According to ωB97M-V//PBE0-D3(BJ), the gas-phase reaction SiMe3(OMe) + H2O → SiMe2(OH)(OMe) + CH4 (remark: not checked against measurements; the barrier from the reactants' complex may be much higher) has an activation enthalpy at 298 K (one step, from separated reactants) of 177.8 kJ/mol, a Gibbs energy of activation at 298 K and 1 bar (one step, from separated reactants) of 224 kJ/mol, a Gibbs energy of activation at 500 K and 1 bar (one step, from separated reactants) of 256 kJ/mol and a Gibbs energy of activation at 700 K and 1 bar (one step, from separated reactants) of 288 kJ/mol.
At the r2SCAN-D4//PBE0-D3(BJ) level, the gas-phase reaction RuCp(dmpd) + H2 → Ru(dmpd)H + CpH (dmpd: 2,4-dimethylpentadienyl) (remark: not checked against measurements; the saddle lies below the separated products; oxidative addition wasn't searched) shows an activation enthalpy at 298 K (one step, from separated reactants) of 166.5 kJ/mol.